DFT results

r²SCAN+rVV10 gives a Br atom occupying a S lattice site (BrS) (site 2 of 4) in MnSb2S4 in P-1 (1/16 substitution) (remark: not the ground state) a ΔE_sub of 0.64 eV.

PBEsol+DMFT gives monoclinic FeAsO4 (remark: not the ground state) a largest long-lived d-shell local moment in the paramagnetic state of 4.704 μ_B and a largest instantaneous d-shell magnetic moment of 4.732 μ_B.

GGA-PBEsol gives Yb8AlPt7Bi8 in Fmm2 (dopants close together) (remark: doubtful) a density of electronic states g(E) within roughly 0.4 eV on either side of the Fermi level of 5.431 states/eV per atom and a binding energy Eb of the defect pair (negative for attraction) of 0.104 eV.

r²SCAN predicts that the (010) facet of TiAl5 in C2/m (17.1 Å slab) has a surface energy σ of 0.90 J m⁻².

HSE06 gives the (001) facet of BaNiGa2 in Cmcm (10.6 Å slab) a density of electronic states g(E) within roughly 0.2 eV on either side of the Fermi level of 0.456 states/eV per atom.

HSE12 gives neutral O at an interstitial site (O_i) in Nb5Au2 in I4/mmm (35 atoms/cell) a density of electronic states g(E) within roughly 0.4 eV on either side of the Fermi level of 0.569 states/eV per atom.

PET-OMAD-S (machine-learned potential) predicts that Sc3RhGa2 in P4/mmm has a single-crystal elastic constant C44 of 64.74 GPa and a Poisson's ratio (Hill) of 0.337.

r²SCAN predicts that the (110) facet of LaSb in P4/mmm (11.7 Å slab) has a nearest-neighbor distance averaged over all atoms of 3.383 Å, a height difference between the highest and lowest nuclei in the film of 9.117 Å and a min. internuclear distance of 3.324 Å.